Computed values

rhombohedral ErLi4Tb3Te8 (space group R-3m, rhombohedral)
functional: r2SCAN+rVV10 shifted to the HSE06 gap
refractive index at 589 nm (E ⊥ c): 3.27
index of refraction for c-polarized light (589 nm): 3.00

Ruddlesden–Popper Cd2Cl7Cs3
functional: r2SCAN+rVV10 shifted to the HSE06 gap
refractive index at 589 nm (E ⊥ c): 1.76
index of refraction for c-polarized light (589 nm): 1.77

rhombohedral Ba3LiS6U (space group R-3c, rhombohedral)
functional: r2SCAN+rVV10 shifted to the HSE06 gap
refractive index at 589 nm (E ⊥ c): 2.37
index of refraction for c-polarized light (589 nm): 2.36

KLa2AgS4 (space group Cmcm)
functional: r2SCAN+rVV10 shifted to the HSE06 gap
real part of the refractive index for E ∥ a at 589 nm: 2.49
index of refraction along b at a wavelength of 589 nm: 2.42
index of refraction for c-polarized light (589 nm): 2.51

monoclinic S6Sb2ScTl3 (space group C2/m, monoclinic)
functional: r2SCAN+rVV10 shifted to the HSE06 gap
589 nm refractive index along an indicatrix axis inclined at 42° to a: 4.51
refractive index (589 nm, 25° from c): 4.61
index of refraction along b at a wavelength of 589 nm: 4.65

monoclinic As2Ba2Sn (space group P2_1/c, monoclinic)
functional: r2SCAN+rVV10 shifted to the HSE06 gap
589 nm refractive index along an indicatrix axis inclined at 7° to a: 3.26
index of refraction along b at a wavelength of 589 nm: 3.46
principal refractive index at 589 nm (axis nearly normal to the ab plane): 4.00

tetragonal BaCsO4U (space group I4mm, tetragonal)
functional: r2SCAN+U shifted to the HSE06 gap
refractive index at 589 nm (E ⊥ c): 1.93
index of refraction for c-polarized light (589 nm): 2.03

orthorhombic AsCaMgSbSr (space group Cmc2_1, orthorhombic)
functional: r2SCAN+rVV10 shifted to the HSE06 gap
real part of the refractive index for E ∥ a at 589 nm: 3.40
index of refraction along b at a wavelength of 589 nm: 3.52
index of refraction for c-polarized light (589 nm): 3.50

monoclinic K3Ni2O4 (space group P2_1/m, monoclinic)
functional: r2SCAN+U shifted to the HSE06 gap
refractive index (589 nm, 22° from c): 1.82
589 nm refractive index along an indicatrix axis inclined at 44° to a: 1.98
index of refraction along b at a wavelength of 589 nm: 2.64

Li2PuBr6 (space group P-31c)
functional: r2SCAN+rVV10 shifted to the HSE06 gap
refractive index at 589 nm (E ⊥ c): 2.10
index of refraction for c-polarized light (589 nm): 2.01

trigonal CeI6V (space group P-31m, trigonal)
functional: r2SCAN+U+rVV10 shifted to the HSE06 gap
refractive index at 589 nm (E ⊥ c): 2.19
index of refraction for c-polarized light (589 nm): 2.38

monoclinic Bi3NbO9Zr (space group P2_1, monoclinic)
functional: r2SCAN shifted to the HSE06 gap with spin–orbit coupling
principal refractive index at 589 nm (axis nearly normal to the ab plane): 2.39
index of refraction along b at a wavelength of 589 nm: 2.42
589 nm refractive index along an indicatrix axis inclined at 3° to a: 2.45

rhombohedral lead niobate (space group R3m, rhombohedral)
functional: r2SCAN shifted to the HSE06 gap
refractive index at 589 nm (E ⊥ c): 2.33
index of refraction for c-polarized light (589 nm): 2.42
lab value: refractive index = 2.476 (changbaiite (trigonal), at 589 nm, in the basal plane), refractive index = 2.476 (changbaiite, at 589 nm, along c)

triclinic Co3Mn3O16Sb2 (space group P1, triclinic)
functional: r2SCAN+U shifted to the HSE06 gap
refractive index (589 nm, 10° from c): 2.43
589 nm refractive index along an indicatrix axis inclined at 52° to a: 2.58
n(589 nm) at 21° from the b axis: 2.67

tetragonal AuCl4Fr2 (space group P4/mmm, tetragonal)
functional: r2SCAN+rVV10 shifted to the HSE06 gap
refractive index at 589 nm (E ⊥ c): 1.54
index of refraction for c-polarized light (589 nm): 1.63

monoclinic F9PdPt2 (space group C2, monoclinic)
functional: r2SCAN shifted to the HSE06 gap
index of refraction along b at a wavelength of 589 nm: 1.89
refractive index (589 nm, 39° from c): 2.58
589 nm refractive index along an indicatrix axis inclined at 42° to a: 4.63

trigonal CdSSeZn (space group P3m1, trigonal)
functional: r2SCAN shifted to the HSE06 gap
refractive index at 589 nm (E ⊥ c): 2.51
index of refraction for c-polarized light (589 nm): 2.66

rhombohedral cobalt orthotellurate (Co3TeO6) (space group R3, rhombohedral)
functional: r2SCAN+U shifted to the HSE06 gap
refractive index at 589 nm (E ⊥ c): 2.13
index of refraction for c-polarized light (589 nm): 2.09

CuPSe3 (space group C2/m)
functional: r2SCAN+rVV10 shifted to the HSE06 gap
index of refraction along b at a wavelength of 589 nm: 1.07
589 nm refractive index along an indicatrix axis inclined at 4° to a: 2.14
principal refractive index at 589 nm (axis nearly normal to the ab plane): 2.56

monoclinic Ag3Cl2F6Ru (space group C2/m, monoclinic)
functional: r2SCAN shifted to the HSE06 gap
589 nm refractive index along an indicatrix axis inclined at 8° to a: 1.22
index of refraction along b at a wavelength of 589 nm: 1.75
principal refractive index at 589 nm (axis nearly normal to the ab plane): 1.95

monoclinic NdRb3S6Tb2 (space group C2/m, monoclinic)
functional: r2SCAN+rVV10 shifted to the HSE06 gap
refractive index at 589 nm normal to the ab plane: 2.18
real part of the refractive index for E ∥ a at 589 nm: 2.30
index of refraction along b at a wavelength of 589 nm: 2.30

monoclinic platinic bromide (PtBr4) (space group P2/c, monoclinic)
functional: r2SCAN+rVV10 shifted to the HSE06 gap
index of refraction along b at a wavelength of 589 nm: 3.58
refractive index (589 nm, 36° from c): 3.62
589 nm refractive index along an indicatrix axis inclined at 19° to a: 4.08

tetragonal FrI3Li2 (space group P-4m2, tetragonal)
functional: r2SCAN shifted to the HSE06 gap with spin–orbit coupling
refractive index at 589 nm (E ⊥ c): 1.87
index of refraction for c-polarized light (589 nm): 1.86

rhombohedral BiGaO3 (space group R-3, rhombohedral)
functional: r2SCAN+rVV10 shifted to the HSE06 gap
refractive index at 589 nm (E ⊥ c): 2.22
index of refraction for c-polarized light (589 nm): 2.11

monoclinic C10H4F2 (space group P2_1/c, monoclinic)
functional: r2SCAN+rVV10 shifted to the HSE06 gap
589 nm refractive index along an indicatrix axis inclined at 20° to a: 1.64
index of refraction along b at a wavelength of 589 nm: 2.08
refractive index (589 nm, 25° from c): 2.27

K2W2O7 (space group P21/c)
functional: r2SCAN shifted to the HSE06 gap
index of refraction along b at a wavelength of 589 nm: 2.00
589 nm refractive index along an indicatrix axis inclined at 12° to a: 2.06
refractive index (589 nm, 11° from c): 2.12

rhombohedral AgRhS2 (space group R3m, rhombohedral)
functional: r2SCAN shifted to the HSE06 gap
refractive index at 589 nm (E ⊥ c): 4.73
index of refraction for c-polarized light (589 nm): 4.79

Sm6IrO12 (space group R-3)
functional: r2SCAN shifted to the HSE06 gap
refractive index at 589 nm (E ⊥ c): 2.53
index of refraction for c-polarized light (589 nm): 2.55

monoclinic CsP2ScSe7 (space group C2, monoclinic)
functional: r2SCAN+rVV10 shifted to the HSE06 gap
refractive index at 589 nm normal to the ab plane: 2.53
index of refraction along b at a wavelength of 589 nm: 2.69
real part of the refractive index for E ∥ a at 589 nm: 2.82

monoclinic K3Pb2S6U (space group C2/m, monoclinic)
functional: r2SCAN+rVV10 shifted to the HSE06 gap
refractive index at 589 nm normal to the ab plane: 2.37
index of refraction along b at a wavelength of 589 nm: 2.69
real part of the refractive index for E ∥ a at 589 nm: 2.70

trigonal CaCl6CsTb (space group P312, trigonal)
functional: r2SCAN+rVV10 shifted to the HSE06 gap
refractive index at 589 nm (E ⊥ c): 1.63
index of refraction for c-polarized light (589 nm): 1.62

orthorhombic La4O4SSe2 (space group Amm2, orthorhombic)
functional: r2SCAN shifted to the HSE06 gap
real part of the refractive index for E ∥ a at 589 nm: 3.56
index of refraction along b at a wavelength of 589 nm: 2.34
index of refraction for c-polarized light (589 nm): 2.28